Simulation summary

Task: estimate the scalar-relativistic r2SCAN result for an isolated Cu⁰–Ag⁰ atom pair (lowest-energy electronic solution found, classical scattering integral over the repulsive part of the pair potential, Ag impact on Cu at rest, energy as E_lab) (remark: not checked against measurements).
Answer: nuclear stopping cross section (at 270 eV) 533 eV Å², nuclear stopping cross section (at 809 eV) 1010 eV Å², nuclear stopping cross section (at 2697 eV) 1820 eV Å² and nuclear stopping cross section (at 8092 eV) 2970 eV Å²

Task: estimate the HISS result for an O vacancy with added H and OH near the interface of amorphous SiO2 on amorphous InGaZnO4 (model 2) (depth in a-SiO2 = 1.7 Å, relative to interface 1) (remark: one site in one model; includes a wider rearrangement of the stack; a lower structure may be missing; not checked against measurements).
Answer: passivation reaction energy (negative if exothermic) exchanging atoms with H2 molecules and O2 molecules (Fermi level at mid-gap of amorphous InGaZnO4) -3.63 eV and passivation reaction energy (negative if exothermic) from H2O (Fermi level at mid-gap of amorphous InGaZnO4) -0.87 eV

Task: estimate the optB88-vdW//rev-vdW-DF2 result for the reaction CH2OH* → CHOH* + H* on Ru(0001) (remark: the same calculation in rev-vdW-DF2 missed its lab check).
Answer: activation barrier from the adsorbed reactant 0.31 eV

Q: What does HSE06+rVV10 on r2SCAN+rVV10 geometries give for single Cd atom on freestanding pristine monolayer 1H-WS2 (landing site, 81 atoms in the sheet supercell)?
A: The highest filled level relative to the vacuum (on the atom's side) is -5.71 eV and the lowest empty level relative to the vacuum (on the atom's side) is -3.83 eV.